Within r2SCAN, Cl in place of Ru at the Σ = 9 (221) symmetric tilt grain boundary (tilt axis [1-10]) in CsCl-type RuAl (one Ru atom replaced by solute per 0.80 nm² of GB, 2.9 Å from the boundary plane) (remark: not checked against measurements) is found to have a segregation energy relative to a substitutional site in bulk RuAl (negative = favorable segregation) of -0.82 eV. S substituting for Al at the coincidence interface of RuAl(110) with N-terminated TiN(111) (solute on an Al site, 0.8 Å from the interface, 1.64 nm²/solute, 13:21 matched surface cells, rotated 11.3°, TiN strained by 1.7%/-1.2%) was studied in r2SCAN (remark: not checked against measurements; an idealized interface, with no sites tried inside the TiN), where its segregation energy relative to a substitutional site in bulk RuAl (negative = favorable segregation) equals -0.06 eV.